r²SCAN+rVV10 predicts that iPrOH adsorbed on bare TiN(100) (coverage 0.86 × 10¹⁴ cm⁻², molecular state) has a shortest bond from adsorbate O to surface Ti of 2.28 Å, a shortest hydrogen bond (O-H···N, from the adsorbate's H to the acceptor) of 2.20 Å, a largest change in C-O bond length on adsorption of 0.018 Å and a largest change in O-H bond length on adsorption of 0.012 Å.